Computed values

LAK gives CoAl₄ (space group R3̄m) a magnetic moment of 0.24 μ_B/atom.
MACE-MPA-0 (machine-learned potential) gives AlNbO₄ (space group I4₁md) (shear strain of +2.25% between the [001] and [100] directions) (remark: without LO-TO splitting) a highest-frequency Γ mode without LO–TO splitting of 809 1/cm.
DFT (r2SCAN) predicts that TiTa₂N (space group P4/nmm) has a formation energy per atom of -0.88 eV/atom.
DFT (r2SCAN) gives ordered Hf₀.₅Zr₀.₅TiAs (space group I4mm) a formation energy per atom of -1.06 eV/atom.
hybrid DFT (HSE06) gives Ba₂SnO₄ (space group Fmmm) (constrained to the Sr₂SnO₄ lattice) a theoretical energy band gap of 5.13 eV.
hybrid DFT (HSE06) gives Ba₂SbAsO₆ (space group Fm3̄m) (remark: doubtful: two programs disagree under PBEsol) a highest zone-center phonon frequency of the computed cell of 635.5 1/cm.
DFT (r2SCAN) gives ZnGa₂SnN₄ (space group I4̄) a CBM effective mass of 0.12 mₑ.
PET-OMat-S (machine-learned potential) gives TiNbSnC (space group P6̄m2) an elastic stiffness c44 of 99.98 GPa, a Poisson's ratio (Voigt–Reuss–Hill average) of 0.251, an isotropic aggregate VP of 6.003 km/s, an isotropic aggregate VS of 3.460 km/s and a ΘD (elastic) of 458.7 K.
DFT (PBEsol) gives ordered HgSe₀.₇₅S₀.₂₅ (space group Amm2) (remark: without LO-TO splitting) a highest-frequency Γ mode without LO–TO splitting of 239 1/cm.
DFT (PBEsol) gives Li2CdPbBr6 (space group R3) an orientationally averaged effective hole mass (harmonic average) of 1.275 mₑ, a shear modulus (VRH average) of 9.80 GPa, a VRH Young's modulus of 26.00 GPa, an elastic stiffness c11 of 39.04 GPa and an elastic stiffness c12 of 19.98 GPa.
DFT (r2SCAN) predicts that HgPb₂Sn₂Te₅ (space group Imm2) (remark: without LO-TO splitting) has a highest-frequency Γ mode without LO–TO splitting of 116 1/cm.
hybrid DFT (HSE06) predicts that Pt₂AuCu (space group P4/mmm) (remark: without LO-TO splitting) has a highest-frequency Γ mode without LO–TO splitting of 185 1/cm.
r2SCAN+D3(BJ) gives SrPtTeO₆ (space group P312) ((0001)-plane biaxial strain: -4.5%, cell clamped out of plane) a static dielectric constant κ of 7.9.
DFT-LDA gives Ca₂PtInN (space group P4/mmm) a V/N of 18.7 Å³/atom.
rSCAN predicts that W₂RuAg (space group Cmmm) has a formation energy per atom of 0.48 eV/atom.
GW (G0W0 from PBE) gives AlB₂PAs₂ (space group Imm2) ([010] axis strained uniaxially by +2%) a theoretical minimum direct energy gap of 1.812 eV.
QSGW predicts that ordered Ga₀.₅Al₀.₅N (space group P4̄m2) ((001)-plane biaxial strain: +1.6%, cell clamped out of plane) (remark: doubtful: the differences between the cells may be largely numerical noise or rounding) has a theoretical minimum direct energy gap of 4.681 eV.
r2SCAN+SOC gives BaSrBiI (space group R3m) a V/N of 44.3 Å³/atom.
DFT (PBEsol) predicts that TiRh₃In₂ (space group P4/mmm) has a formation energy per atom of -0.59 eV/atom.
DFT (PBEsol) gives TlMgBiBr₆ (space group P312) a ΘD (elastic) of 114.1 K.
DFT (PBEsol) gives Nb₂VAu₂ (space group I4/mmm) a density of states within about 0.2 eV of the Fermi energy of 0.749 states/eV per atom, a shear modulus (VRH average) of 48.51 GPa, a VRH Young's modulus of 134.6 GPa, an elastic stiffness c11 of 254.0 GPa, an elastic stiffness c12 of 171.3 GPa and an elastic stiffness c13 of 169.2 GPa.
DFT (PBEsol) gives MgHfIrRh (space group F4̄3m) a frequency of the lowest Γ-point optical mode (negative values denote imaginary frequencies) of 155.3 1/cm, an electron-phonon coupling constant λ of 0.065 and a conduction-electron mean free path at 300 K of 46.35 nm.
DFT (r2SCAN) gives ordered TiPtGe₀.₅Si₀.₅ (space group P4̄m2) an orientationally averaged effective hole mass (harmonic average) of 0.655 mₑ.
DFT (r2SCAN) gives NbO (space group R3̄m) a density of states within about 0.2 eV of the Fermi energy of 0.437 states/eV per atom and a Fermi-surface average of vF of 7.663 10⁵ m/s.